Computed values

- W2MoN3 (Amm2, no. 38): DFT (LDA) (remark: doubtful: it includes the strain energy of another functional's geometry) E_rel (reference: Imm2 ordering, 50% unlike pairs) -0.199 meV/atom